{"compound": "hydroxylated (-111) face of monoclinic-phase HfO2 bearing 2.3 terminal and 2.3 bridging OH groups per square nanometer", "system": "surface Hf atom (bonded to 6 O, and to O of the adsorbate; 1.8 Å below the adsorbate-free surface's top heavy atom) beside intact adsorbed BuPO3H2, coverage 0.76 × 10¹⁴ cm⁻²", "method": "r2SCAN ΔSCF on r2SCAN+rVV10 geometries", "remark": "its lab check passed, but had no case like this; at best metastable, as a reacted form is lower; less sure for a transition metal in a compound", "Hf 4f7/2 binding energy shift relative to the substrate peak [eV]": 0.12, "initial-state term of ΔE_B(Hf 4f7/2) relative to the substrate line [eV]": 0.04, "Hf 4f7/2 core-level shift from the substrate line (final-state part only) [eV]": 0.08}
{"compound": "an isolated pair of neutral O and Pd atoms", "system": "lowest electronic state found, the interaction energy over the bare nuclei's repulsion", "method": "scalar-relativistic r2SCAN", "remark": "not checked against measurements", "screening function of the repulsive pair potential at 0.2 Å": 0.264, "screening function of the repulsive pair potential at 0.25 Å": 0.205, "screening function of the repulsive pair potential at 0.3 Å": 0.160, "screening function of the repulsive pair potential at 0.35 Å": 0.128, "screening function of the repulsive pair potential at 0.4 Å": 0.104, "screening function of the repulsive pair potential at 0.45 Å": 0.0853}
{"compound": "gas-phase dissociation Mo(MeCp)(CO)2(NO) → Mo(CO)2(NO) + MeCp", "method": "ωB97M-V//ωB97X-D3(BJ)", "remark": "not checked against measurements; the double hybrid and the other functionals disagree", "ΔE_diss(0 K) [eV]": 5.09}
{"compound": "InGaZnO4 quenched into the amorphous state at 3 K ps⁻¹", "system": "In atom (neighbours O at 2.05, 2.16, 2.18, 2.27 and 2.32 Å; H at 2.02 Å; nearest metal Ga at 3.06 Å; 2.02 Å from the defect) at interstitial H (charge 0; as H on metal; nearest metals In at 2.0 Å, Ga at 2.1 Å, Ga at 2.7 Å, Ga at 2.7 Å and In at 2.8 Å)", "method": "LAK on r2SCAN geometries", "remark": "a learned potential made the glass; the structure isn't a minimum in HSE06; the isotropic part lacks core polarization; this form is never the stable one in HSE06", "A_iso(¹¹⁵In) [MHz]": -197, "principal hyperfine parameter A_ii of ¹¹⁵In (smallest in magnitude) [MHz]": -165, "¹¹⁵In A-tensor principal value (middle by absolute value) [MHz]": -210, "¹¹⁵In hyperfine coupling tensor principal component (largest in magnitude) [MHz]": -214}